Simulation summary

With r²SCAN+SOC, we obtain for Sc6SbSe5 [C2/m] a density of states within about 0.4 eV of the Fermi level of 0.571 states/eV per atom. Calculations on a neutral strontium vacancy in Sr2IrCu3Ga4 [P-4m2] (30-atom supercell, referenced to the pure elements) with DFT (PBEsol) yield a formation energy of 3.3 eV. With DFT (PBEsol), we obtain for a (311) slab of L12 Fe3Ga (film 5.4 angstroms in thickness) a density of states within about 0.2 eV of the Fermi level of 0.862 states/eV per atom, a spin polarisation near the Fermi level of -49.49 % and a largest spin moment on one atom of 2.734 μB. With DFT (PBEsol), we obtain for a neutral sulfur vacancy (next to 1 Ag and 3 Ti) in Ti3Ag3S8 [R-3m] (supercell of 28 atoms) a density of states within about 0.4 eV of the Fermi level of 0.491 states/eV per atom.